Computed values

HgZn7SeTe7 (Pm), -1% strain applied along the [001] axis by DFT (PBE) -> conduction-band effective mass 0.07 m_e
Os2P2NCl (Pc), -1.5% strain applied along the [010] axis by DFT-LDA -> E_strain 4.033 meV atom⁻¹, uniaxial stress (tension positive) -6.293 GPa
InAl2N2As (P3m1) by PET-OMat-S (machine-learned potential) (remark: without LO-TO splitting) -> highest phonon wavenumber at q = 0 (without LO–TO splitting) 689 cm^-1
GeSi6C7 (R3m) by optB88-vdW -> volume per atom 12 Å3/atom
Sc2VS4Cl2 (I4/mmm) by DFT (PBE) -> net magnetic moment μ 0.1 μB per atom
PdCo3Si8 (R-3m), at 7.5 gigapascals by DFT (PBEsol) -> mean density of states in a window of roughly ±0.4 eV centred on E_F 0.268 states/eV per atom
CaLa2TiO6 (P21/c) by r2SCAN+rVV10 -> computed band gap E_g 3.7 eV
tetragonal LaOF (P4/nmm) by HSEsol -> computed smallest direct gap 6.423 eV